[PBEsol] NaLi2Sb (Fm-3m), (110) surface, 7.2 Å film: surface energy = 0.6 J/m²
[LDA] Zn4SiGeO8 (I-4) (remark: doubtful: it includes the strain energy of another functional's geometry): E_form = -2.0 eV atom⁻¹